First-principles data

Q: What does optB88-vdW//r²SCAN+rVV10 give for the reaction O-H* + ZrCp(NMe2)3 → O-Zr(C5H5)(NMe2)2* + HNMe2 (ZrCp(NMe2)3 = (cyclopentadienyl)tris(dimethylamido)zirconium) at a full inhibitor layer of (dimethylamino)trimethylsilane (bound by SiMe3(NMe2) + H* → SiC3H9* + C2H7N; 2.5 per nm²), less one molecule per cell, on amorphous HfO2 film surface with an areal OH density of 6.7/nm² (1.19 nm² cell) (remark: not checked against measurements; one patch of a glass that a learned potential made)?
A: The energy of the adsorbed products relative to the separated reactants is -1.32 eV.

Q: What does optB88-vdW//r²SCAN+rVV10 give for (cyclopentadienyl)trimethoxohafnium adsorbed on a full inhibitor layer of aniline (bound by aniline → C6H6N* + ½ H2; 2.7 per nm²), less one molecule per cell, on clean tungsten (110) surface (1.48 nm² cell) (remark: not checked against measurements)?
A: The molecular ΔE_ads (negative for binding) is -0.92 eV.